Calculated properties

Ga<sub>3</sub>Mg<sub>3</sub>K<sub>2</sub> (space group R3m), Va<sub>Mg</sub>[0] center (next to 4 Ga, 4 K and 6 Mg), calculated in a cell of 32 atoms; AM05; near-Fermi-level density of states (DOS, window half-width ≈ 0.4 eV): 0.363 states/eV per atom
NbTi<sub>2</sub>N<sub>3</sub> (space group I4/mmm), Sn<sub>Nb</sub> center, on 1 of 5 sublattice sites; PBE+rVV10L; near-Fermi-level density of states (DOS, window half-width ≈ 0.4 eV): 0.436 states/eV per atom
NiCo<sub>3</sub>Si<sub>8</sub> (space group Cmmm), H<sub>i</sub>[0] center, calculated in a cell of 24 atoms; RPBE; near-Fermi-level density of states (DOS, window half-width ≈ 0.4 eV): 0.211 states/eV per atom
α-WSi<sub>2</sub>, Sn<sub>Si</sub> center, 5.56% Sn doping, +2% biaxial strain in the (001) plane; PBE; near-Fermi-level density of states (DOS, window half-width ≈ 0.4 eV): 0.148 states/eV per atom
Cu15Al4 (space group P4/mmm); PBE; near-Fermi-level density of states (DOS, window half-width ≈ 0.4 eV): 0.319 states/eV per atom
FeSc<sub>3</sub>Y<sub>3</sub>Sb<sub>2</sub> (space group Amm2); r2SCAN; near-Fermi-level density of states (DOS, window half-width ≈ 0.4 eV): 0.902 states/eV per atom
Ir<sub>2</sub>Mn<sub>2</sub>LaAs<sub>12</sub> (space group C2/m); PBE; near-Fermi-level density of states (DOS, window half-width ≈ 0.4 eV): 0.272 states/eV per atom; spin polarisation near the Fermi level: -72.18 %; maximum local spin moment: 0.659 μ_B
Zr<sub>3</sub>CN (space group R32), O<sub>i</sub>[0] center, calculated in a cell of 30 atoms; PBEsol; near-Fermi-level density of states (DOS, window half-width ≈ 0.4 eV): 0.495 states/eV per atom
Nb<sub>2</sub>BaSrO<sub>6</sub> (space group P4/mmm), F<sub>O</sub> center (site 2 of 2), 8.33% F-doped; LDA; near-Fermi-level density of states (DOS, window half-width ≈ 0.4 eV): 0.254 states/eV per atom
TiLuN<sub>2</sub> (space group P4/mmm); PBE; near-Fermi-level density of states (DOS, window half-width ≈ 0.4 eV): 0.306 states/eV per atom
VNb<sub>4</sub>C<sub>2</sub>N<sub>3</sub> (space group P-6m2); PBE; near-Fermi-level density of states (DOS, window half-width ≈ 0.4 eV): 0.485 states/eV per atom
ordered GaP<sub>0.2</sub>Sb<sub>0.8</sub> (space group R3m), Ge<sub>Ga</sub> center (site 3 of 5), 20% Ge-doped; LDA (remark: doubtful); near-Fermi-level density of states (DOS, window half-width ≈ 0.4 eV): 0.259 states/eV per atom
Ti5CN4 (space group C2/m), neutral Ti vacancy (next to 2 C and 4 N), 30-atom cell; LDA; near-Fermi-level density of states (DOS, window half-width ≈ 0.4 eV): 0.304 states/eV per atom
MoRe<sub>2</sub>O<sub>9</sub> (space group Cmmm); PBE (remark: doubtful); near-Fermi-level density of states (DOS, window half-width ≈ 0.4 eV): 0.312 states/eV per atom
NiAgSrAs<sub>2</sub> (space group I-4m2), P<sub>As</sub> center, 10% P doping, +2% biaxial strain in the (001) plane; PBEsol; near-Fermi-level density of states (DOS, window half-width ≈ 0.4 eV): 0.387 states/eV per atom
MnFe2Si (space group Fm-3m), Mg substituting for Mn, 1 in 8; PBEsol; near-Fermi-level density of states (DOS, window half-width ≈ 0.4 eV): 0.732 states/eV per atom; spin polarisation near the Fermi level: 75.61 %; net spin magnetisation per cell: 19 μ_B; maximum local spin moment: 2.533 μ_B